Calculated properties

r²SCAN gives a Zn atom (neighbours O at 1.86, 1.91 and 2.02 Å; nearest metal Ga at 2.92 Å) in a-GaZnO (Ga:Zn = 1:5) (quenched sample no. 4, free of defects) (remark: not checked against measurements; a learned potential made the glass) an initial-state zinc 1s core-electron binding energy minus its mean value in the film without defects of 0.68 eV.